Calculated properties

Task: estimate the r2SCAN+rVV10 result for copper gallium selenide (Cu7Ga8Se16) [P-4].
Answer: compression modulus 66 GPa

Task: estimate the DFT (PBEsol) result for the (100) surface of ScRh5Al7 [Imm2].
Answer: workfunction 4.00 eV